Formula  Symmetry  Theory  Volume [Å³ per atom]
Mg5 Pr1 Y2  No. 139  DFT (PBEsol)  26